Crystal  Case  Theory  Remark  Result
layer of I adatoms on the (110) surface of IrAl with mixed Al-Ir termination  lateral cell area: 1.02 nm²  rev-vdW-DF2  not checked against measurements  mean formation energy per adsorbate (1.0 per nm², against I2(g)) -1.81 eV; mean formation energy per adsorbate (2.0 per nm², against I2(g)) -1.87 eV; mean formation energy per adsorbate (2.9 per nm², against I2(g)) -1.87 eV; mean formation energy per adsorbate (3.9 per nm², against I2(g)) -1.90 eV; mean formation energy per adsorbate (4.9 per nm², against I2(g)) -1.75 eV; mean formation energy per adsorbate (5.9 per nm², against I2(g)) -1.66 eV
an adlayer of atomic Al on Al/Ni-terminated NiAl(110)  0.94 nm² cell  optB88-vdW//rev-vdW-DF2  not checked against measurements  mean formation energy per adsorbate (1.1 per nm², against Al(s)) 0.12 eV; mean formation energy per adsorbate (12.8 per nm², against Al(s)) -0.32 eV
adsorbed layer of B atoms on Pt(111)  lateral cell area: 1.29 nm²  rev-vdW-DF2  -  mean formation energy per adsorbate (0.8 per nm², against BH3(g) and H2(g)) -1.97 eV; mean formation energy per adsorbate (2.3 per nm², against BH3(g) and H2(g)) -1.96 eV
Si-terminated NbSi2(10-12) with an adlayer of F atoms  lateral cell area: 1.53 nm²  r2SCAN+rVV10//rev-vdW-DF2  not checked against measurements; the surface itself rearranges; lies above a mixture of thinner and denser layers in rev-vdW-DF2  mean formation energy per adsorbate (5.9 per nm², against F2(g)) -4.22 eV
Si-terminated TiSi(210) (unit cell with b < c < a) with an adsorbed layer of NH2  lateral cell area: 0.97 nm²  r2SCAN+rVV10//rev-vdW-DF2  not checked against measurements  mean formation energy per adsorbate (1.0 per nm², against NH3(g) and H2(g)) -0.74 eV; mean formation energy per adsorbate (4.1 per nm², against NH3(g) and H2(g)) -0.63 eV; mean formation energy per adsorbate (6.2 per nm², against NH3(g) and H2(g)) -0.50 eV; mean formation energy per adsorbate (8.2 per nm², against NH3(g) and H2(g)) -0.46 eV; mean formation energy per adsorbate (12.3 per nm², against NH3(g) and H2(g)) -0.25 eV; mean formation energy per adsorbate (13.3 per nm², against NH3(g) and H2(g)) -0.19 eV
adlayer of ScCp on Sc/Si-terminated ScSi(010) (axes c < a < b)  lateral cell area: 1.16 nm²  optB88-vdW//rev-vdW-DF2  not checked against measurements; at best metastable in rev-vdW-DF2  mean formation energy per adsorbate (5.2 per nm², against Sc(s), CH4(g) and H2(g)) 4.11 eV
an adlayer of OH on Ru/Si-terminated CsCl-type RuSi(110)  0.97 nm² cell  RPBE//rev-vdW-DF2  not checked against measurements; at best metastable in rev-vdW-DF2; lies above a mixture of thinner and denser layers in rev-vdW-DF2  mean formation energy per adsorbate (12.3 per nm², against H2O(g) and H2(g)) 0.16 eV
BH on Ni(111)  lateral cell area: 0.85 nm²  rev-vdW-DF2  not checked against measurements; lies above a mixture of thinner and denser layers in rev-vdW-DF2  mean formation energy per adsorbate (16.5 per nm², against BH3(g) and H2(g)) -1.40 eV
P/θ-CuAl2(001) adlayer system with atomic P on the Al termination  lateral cell area: 1.46 nm²  rev-vdW-DF2  not checked against measurements; the surface itself rearranges; may be far too high, as forms that rebuild the surface were set aside  mean formation energy per adsorbate (10.9 per nm², against PH3(g) and H2(g)) -0.66 eV; mean formation energy per adsorbate (13.7 per nm², against PH3(g) and H2(g)) -0.44 eV
adlayer of dmap on Si-terminated NiSi2(111)  1.15 nm² cell, dmap: 1-dimethylamino-2-propoxide  optB88-vdW//rev-vdW-DF2  not checked against measurements  mean formation energy per adsorbate (0.9 per nm², against CH4(g), H2O(g), NH3(g) and H2(g)) 2.47 eV; mean formation energy per adsorbate (1.7 per nm², against CH4(g), H2O(g), NH3(g) and H2(g)) 2.44 eV; mean formation energy per adsorbate (2.6 per nm², against CH4(g), H2O(g), NH3(g) and H2(g)) 2.56 eV; mean formation energy per adsorbate (3.5 per nm², against CH4(g), H2O(g), NH3(g) and H2(g)) 2.84 eV; mean formation energy per adsorbate (4.3 per nm², against CH4(g), H2O(g), NH3(g) and H2(g)) 3.13 eV; mean formation energy per adsorbate (5.2 per nm², against CH4(g), H2O(g), NH3(g) and H2(g)) 3.46 eV
NH2 adsorbed on Si-terminated tetragonal MoSi2(112)  lateral cell area: 1.24 nm²  rev-vdW-DF2  not checked against measurements  mean formation energy per adsorbate (0.8 per nm², against NH3(g) and H2(g)) -1.00 eV
SiH adlayer on Si-terminated TiSi2 (C54) (111)  lateral cell area: 1.36 nm²  r2SCAN+rVV10//rev-vdW-DF2  not checked against measurements; lies above a mixture of thinner and denser layers in rev-vdW-DF2  mean formation energy per adsorbate (4.4 per nm², against SiH4(g) and H2(g)) -0.31 eV
NH adlayer/ε-TaN(10-11) (N-terminated)  lateral cell area: 1.12 nm²  optB88-vdW//rev-vdW-DF2  not checked against measurements; the surface itself rearranges; lies above a mixture of thinner and denser layers in rev-vdW-DF2  mean formation energy per adsorbate (10.7 per nm², against NH3(g) and H2(g)) -0.10 eV
adlayer of dmap on Cu(111)  1.41 nm² cell, dmap: 1-dimethylamino-2-propoxide  r2SCAN+rVV10//rev-vdW-DF2  not checked against measurements  mean formation energy per adsorbate (0.7 per nm², against CH4(g), H2O(g), NH3(g) and H2(g)) 3.68 eV; mean formation energy per adsorbate (1.4 per nm², against CH4(g), H2O(g), NH3(g) and H2(g)) 3.79 eV; mean formation energy per adsorbate (2.1 per nm², against CH4(g), H2O(g), NH3(g) and H2(g)) 3.95 eV; mean formation energy per adsorbate (2.8 per nm², against CH4(g), H2O(g), NH3(g) and H2(g)) 4.21 eV; mean formation energy per adsorbate (4.3 per nm², against CH4(g), H2O(g), NH3(g) and H2(g)) 4.63 eV; mean formation energy per adsorbate (5.0 per nm², against CH4(g), H2O(g), NH3(g) and H2(g)) 4.89 eV
O/γ-TiAl(110) (Al-terminated)  lateral cell area: 1.37 nm²  RPBE//rev-vdW-DF2  not checked against measurements; lies above a mixture of thinner and denser layers in rev-vdW-DF2  mean formation energy per adsorbate (2.2 per nm², against O2(g)) -3.93 eV; mean formation energy per adsorbate (4.4 per nm², against O2(g)) -3.90 eV
CN on Rh(211)  lateral cell area: 1.07 nm²  optB88-vdW//rev-vdW-DF2  the surface itself rearranges; may be far too high, as forms that rebuild the surface were set aside  mean formation energy per adsorbate (12.2 per nm², against CH4(g), NH3(g) and H2(g)) 2.62 eV
Me-amd overlayer on the mixed Al/Sc-terminated (111) face of Al3Sc  1.16 nm² cell, Me-amd: N,N'-dimethylacetamidinate  RPBE//rev-vdW-DF2  not checked against measurements; the surface itself rearranges; a forced packing, past saturation  mean formation energy per adsorbate (4.3 per nm², against CH4(g), NH3(g) and H2(g)) 6.32 eV
Cp overlayer on the (321) face of molybdenum  lateral cell area: 1.67 nm²  optB88-vdW//rev-vdW-DF2  not checked against measurements; a forced packing, past saturation  mean formation energy per adsorbate (4.8 per nm², against CH4(g) and H2(g)) 4.62 eV; mean formation energy per adsorbate (5.4 per nm², against CH4(g) and H2(g)) 5.06 eV
Al(CH3)-covered Al/Co-terminated CoAl(110)  lateral cell area: 0.91 nm²  RPBE//rev-vdW-DF2  not checked against measurements; the program warned about an electronic state  mean formation energy per adsorbate (5.5 per nm², against Al(s), CH4(g) and H2(g)) -0.59 eV
HCOO on Ru(0001)  lateral cell area: 1.02 nm²  rev-vdW-DF2  a forced packing, past saturation  mean formation energy per adsorbate (11.8 per nm², against H2O(g), CH4(g) and H2(g)) 1.81 eV
overlayer of CH3O on Al-terminated RuAl(100)  lateral cell area: 1.07 nm²  rev-vdW-DF2  not checked against measurements; the surface itself rearranges; at best metastable in rev-vdW-DF2; a forced packing, past saturation; may be far too high, as forms that rebuild the surface were set aside  mean formation energy per adsorbate (14.0 per nm², against CH4(g), H2O(g) and H2(g)) 0.89 eV; mean formation energy per adsorbate (14.9 per nm², against CH4(g), H2O(g) and H2(g)) 1.14 eV
layer of H adatoms on the (0001) surface of Ti5Si3 with mixed Si-Ti termination  lateral cell area: 1.44 nm²  rev-vdW-DF2  not checked against measurements  mean formation energy per adsorbate (2.1 per nm², against H2(g)) -1.36 eV; mean formation energy per adsorbate (4.2 per nm², against H2(g)) -0.97 eV; mean formation energy per adsorbate (14.6 per nm², against H2(g)) -0.48 eV; mean formation energy per adsorbate (23.6 per nm², against H2(g)) -0.23 eV
overlayer of CH3O on Si-terminated Mo5Si3(110)  lateral cell area: 1.01 nm²  r2SCAN+rVV10//rev-vdW-DF2  not checked against measurements; the surface itself rearranges; may be far too high, as forms that rebuild the surface were set aside  mean formation energy per adsorbate (12.9 per nm², against CH4(g), H2O(g) and H2(g)) 0.98 eV
PtSi(011) (Si termination, axes b < a < c) with a SiF adlayer  lateral cell area: 1.58 nm²  r2SCAN+rVV10//rev-vdW-DF2  not checked against measurements; the surface itself rearranges  mean formation energy per adsorbate (10.8 per nm², against HF(g), SiH4(g) and H2(g)) -1.46 eV
Co/Si-terminated CoSi2(110) with additional Co adatoms on top  lateral cell area: 1.21 nm²  rev-vdW-DF2  not checked against measurements; the surface itself rearranges; lies above a mixture of thinner and denser layers in rev-vdW-DF2; may be far too high, as forms that rebuild the surface were set aside  mean formation energy per adsorbate (19.8 per nm², against Co(s)) 0.22 eV
an adlayer of atomic Ti on Al-terminated Al3Ti(110)  1.4 nm² cell  optB88-vdW//rev-vdW-DF2  not checked against measurements; lies above a mixture of thinner and denser layers in rev-vdW-DF2  mean formation energy per adsorbate (5.7 per nm², against Ti(s)) 0.51 eV; mean formation energy per adsorbate (8.6 per nm², against Ti(s)) 0.36 eV
layer of adsorbed N atoms on Si-terminated ZrSi2(021) (c < a < b setting)  lateral cell area: 0.92 nm²  optB88-vdW//rev-vdW-DF2  not checked against measurements; the surface itself rearranges  mean formation energy per adsorbate (17.5 per nm², against N2(g)) -1.16 eV; mean formation energy per adsorbate (18.6 per nm², against N2(g)) -1.15 eV
Cl adatom overlayer on Si-terminated WSi2(112) (tetragonal phase)  lateral cell area: 1.24 nm²  RPBE//rev-vdW-DF2  not checked against measurements  mean formation energy per adsorbate (0.8 per nm², against Cl2(g)) -2.19 eV; mean formation energy per adsorbate (3.2 per nm², against Cl2(g)) -2.14 eV; mean formation energy per adsorbate (4.8 per nm², against Cl2(g)) -2.08 eV
SiH-covered Co/Si-terminated CoSi(100)  lateral cell area: 1.17 nm²  RPBE//rev-vdW-DF2  not checked against measurements; a forced packing, past saturation  mean formation energy per adsorbate (15.4 per nm², against SiH4(g) and H2(g)) 0.23 eV
an adlayer of CH3C on Si-terminated Mo3Si(110)  1.35 nm² cell  rev-vdW-DF2  not checked against measurements  mean formation energy per adsorbate (9.6 per nm², against CH4(g) and H2(g)) 2.27 eV; mean formation energy per adsorbate (10.3 per nm², against CH4(g) and H2(g)) 2.41 eV; mean formation energy per adsorbate (11.8 per nm², against CH4(g) and H2(g)) 2.69 eV
an adlayer of atomic Cl on Hf/N-terminated HfN(100)  1.03 nm² cell  RPBE//rev-vdW-DF2  not checked against measurements; the surface itself rearranges; at best metastable in rev-vdW-DF2; a forced packing, past saturation; the program warned about an electronic state  mean formation energy per adsorbate (12.7 per nm², against Cl2(g)) -1.50 eV
an adlayer of CN on Ni/Si-terminated NiSi(010) (axes b < a < c)  1.16 nm² cell  r2SCAN+rVV10//rev-vdW-DF2  not checked against measurements; lies above a mixture of thinner and denser layers in rev-vdW-DF2  mean formation energy per adsorbate (8.7 per nm², against CH4(g), NH3(g) and H2(g)) 2.82 eV; mean formation energy per adsorbate (10.4 per nm², against CH4(g), NH3(g) and H2(g)) 3.14 eV